Calculated properties

NbW3S2Se6 (P1), neutral O interstitial, 24-atom cell, from the pure elements
functional: PBEsol
remark: doubtful: it includes the strain energy of another functional's geometry
formation enthalpy: -0.33 eV

4H-Ge, H_i[0], 72-atom cell, from the pure elements
functional: PET-OMAD-S (machine-learned potential)
formation enthalpy: 1.05 eV

tetragonal ordered BaZr0.5Hf0.5O3 (P4/mmm, no. 123), V_O[0] (next to 1 Hf and 1 Zr), 30-atom cell, from the pure elements
functional: MACE-MPA-0 (machine-learned potential)
formation enthalpy: 6.32 eV

CuAl7 (P2/m), neutral Al vacancy (site 4 of 5), 32-atom cell, Al-rich
functional: PET-MAD-S 1.6 (machine-learned potential)
formation enthalpy: 0.71 eV